Within DFT-HSE06, a neutral Ta vacancy in TaWMo2 (space group P4/mmm) (32-atom cell, from the pure elements) (remark: doubtful: it includes the strain energy of another functional's geometry) is found to have a formation energy E_f of 5.8 eV. Within DFT-HSE06, a neutral Ni vacancy (next to 9 Ni and 3 Sn) in Ni5Sn (space group R32) (24-atom cell, Ni-rich) (remark: doubtful: it includes the strain energy of another functional's geometry) is found to have a formation energy E_f of -0.8 eV.